Computed values

## NaPb3 in Pm-3m
DFT (LDA) results
DOS within ~0.2 eV of EF: 0.483 states/eV per atom